DFT results

formula, symmetry, case, measured, functional, calculated band gap [eV]
monoclinic Cd2GaAl2, P2/m, -, -, GGA-PBEsol, 0.00
orthorhombic AgZrZnSn, Pmmm, -, -, BLYP, 0.00
high-temperature hexagonal barium aluminate, -, -0.75% uniaxial strain along [1-100], unstrained BaAl2O4 (P63): band gap 5.8 eV (approximate), HSE, 5.62
chalcopyrite CuInSe2, I-42d, -, "band gap 1.02 eV (chalcopyrite, approximate)", HSE, 0.77
orthorhombic Ba3CaTe4, Cmmm, "+2% biaxial strain in the (001) plane, other dimensions held", -, DFT-LDA, 1.28
monoclinic germanium dioxide (GeO2), C2/m, -, "GeO2 (rutile, P42/mnm): band gap 4.68 eV", vdW-DF3-opt1, 2.27
tetragonal TiWCu, I4mm, -, -, MS0, 0.00
orthorhombic magnesium metavanadate (MgV2O6), Amm2, -, -, HSE, 3.74
hexagonal LaAuZn, P-6m2, -, -, WC, 0.00
CaAgSCl, R3m, -, -, HSE, 2.82
hexagonal Mo2AuC, P6_3/mmc, on the lattice of Nb2AuC, -, GGA-PBEsol, 0.00
Sr3Sc2O5S, P4/mmm, -, -, HSE, 4.67
monoclinic Zr3Te4Se2, Cm, -, -, MN15-L, 0.00
tetragonal FePdPt2, P4/mmm, -0.75% uniaxial strain along [110], -, r²SCAN, 0.00
rhombohedral Rb3BiF6, R3, -, -, HSE, 6.26
tetragonal ScGaAl2N4, P4mm, -, -, M08-HX, 4.70